First-principles data

According to r2SCAN+rVV10, a surface Ti atom (bonded to 5 O, and to O of the adsorbate; 1.6 Å below the adsorbate-free surface's top heavy atom) beside intact adsorbed iPrOH on hydroxylated (001) face of anatase-phase TiO2 bearing 4.7 terminal OH groups per square nanometer (adsorbed at a surface density of 0.78 × 10¹⁴ per cm²) (remark: the real surface's full reconstruction is left out) has a minimum Ti–O bond length of 1.82 Å, a distance from Ti to its farthest bonded O neighbor of 1.99 Å and a d(Ti–O_ads) of 2.16 Å.